Task: estimate the rev-vdW-DF2 result for the band of the Si-O stretch of O bonded to Mo and Si (one mode per cell) at the reacting site after the step MoO2Cl2 → MoO2Cl* + Cl* on bare Si(100), with buckled dimers (p(2×2)) (1.2 nm² cell) (remark: not checked against measurements; the product may have lower forms).
Answer: infrared intensity (per cell, field normal to the surface) 16 km/mol

Task: estimate the DFT (PBEsol) result for the Mg_3 cluster on H-terminated 4H-SiC(0001) (one H per top-layer Si atom) (most stable configuration found, no reaction with the surface) (remark: the same calculation in r2SCAN+rVV10 missed its lab check).
Answer: binding energy per atom against isolated adatoms (positive if bound) 0.28 eV, energy to detach one atom as an isolated adatom 0.61 eV, energy per atom relative to the bulk metal 1.38 eV and binding energy per atom against free atoms (positive if bound) 0.34 eV

Task: estimate the rev-vdW-DF2//r2SCAN+rVV10 result for the reaction O-H* + Co(acac)3 → O-Co(acac)2* + Hacac (first ligand exchange) on hydroxylated α-cristobalite SiO2(101) with 4.9 single silanols per nm² (lateral cell area of 1.63 nm²) (remark: r2SCAN+rVV10 missed its lab check on barriers; the saddle may be that of another motion).
Answer: overall barrier (largest rise from any state to a later one, desorption included) 1.68 eV

Q: What does HSE06 hybrid DFT give for O on the N site of a two-Si-coordinated N dangling bond near the interface of Si3N4 on the polar surfaces of GaN (depth 2.5 Å in a-Si3N4 from interface 2 with the N face (000-1) of GaN) (remark: one site in one model)?
A: The net spin moment (charge state -2) is 0.00 μB, the length of the O atom's shortest bond, to Si (charge state -2) is 1.629 Å and the intrinsic atomic orbital (IAO) charge of the O atom (charge state -2) is -0.93 e.